1. GaFe₃Si₂ in P6/mmm, -1.6% equibiaxial strain in (0001): AM05 N(E) within ~0.4 eV of E_F 0.508 states/eV per atom, largest local magnetic moment (spin contribution) 1.530 μ_B
2. Y₆P₃TeS₂ in C2/m, under +3.38% shear between [100] and [010]: PBEsol N(E) within ~0.4 eV of E_F 0.332 states/eV per atom, E_strain 4.805 meV atom⁻¹, shearing stress 2.009 GPa
3. Hg4SiGe3Te4 in P3m1, -2.25% biaxial strain in the (0001) plane, other dimensions held: PBEsol N(E) within ~0.4 eV of E_F 0.325 states/eV per atom, average in-plane stress (tensile positive) -2.173 GPa
4. AlTa₃C₂ in P6₃/mmc: r²SCAN+SOC N(E) within ~0.4 eV of E_F 0.171 states/eV per atom
5. FeYB in P4/nmm: LDA N(E) within ~0.4 eV of E_F 0.923 states/eV per atom
6. PdFrH₂ in Cmcm: SCAN N(E) within ~0.4 eV of E_F 0.124 states/eV per atom
7. Zn2HgSe3 in I212121: OFR2 N(E) within ~0.4 eV of E_F 0.066 states/eV per atom
8. PdNb₃ in Cmmm: r²SCAN+SOC N(E) within ~0.4 eV of E_F 0.852 states/eV per atom
9. ordered Sn₀.₄Si₀.₆ in R3m: rev-vdW-DF2 N(E) within ~0.4 eV of E_F 0.063 states/eV per atom
10. Ba2Rh4Ge2AsP in Amm2: r2SCAN N(E) within ~0.4 eV of E_F 0.443 states/eV per atom, ω_max(Γ) of the simulation cell 347.6 1/cm, formation energy referenced to the I4mm phases of BaRh₂GeP and BaRh₂GeAs 1.580 meV atom⁻¹
11. ordered Hf₀.₂₅Zr₀.₇₅WN in I4mm: OFR2 N(E) within ~0.4 eV of E_F 0.426 states/eV per atom
12. BiCu₂Ag₂Sb in P4̄m2: WC N(E) within ~0.4 eV of E_F 0.366 states/eV per atom
13. Sr4Ir4TlCdSi2 in I4mm: vdW-DF3-opt1 N(E) within ~0.4 eV of E_F 0.433 states/eV per atom
14. Bi₂Sc₆SbS₃ in C2/m, uniaxial [010] strain of +1.6%, laterally clamped: optB88-vdW N(E) within ~0.4 eV of E_F 0.528 states/eV per atom
15. W3Pt in P2/m: optB88-vdW N(E) within ~0.4 eV of E_F 0.757 states/eV per atom
16. TiHf₂N₂ in C2/m: HSE12+SOC N(E) within ~0.4 eV of E_F 0.264 states/eV per atom